DFT results

PBEsol predicts that Rb2Cd2SSe2 in C2/m (remark: doubtful) has a mean high-frequency relative permittivity of 5.298 and a zero-frequency electronic refractive index (directional average) of 2.302.
BLYP predicts that CsKGaCl5 in Imm2 has a mean high-frequency relative permittivity of 2.324 and a zero-frequency electronic refractive index (directional average) of 1.524.
N12 predicts that SrBiO3 in R3 has a mean high-frequency relative permittivity of 4.827, a zero-frequency electronic refractive index (directional average) of 2.197 and a refractive index difference n_e − n_o of 0.013.
PBEsol gives half-Heusler HfRhBi (on the lattice of HfRhSb) (remark: doubtful) a mean high-frequency relative permittivity of 18.48 and a zero-frequency electronic refractive index (directional average) of 4.299.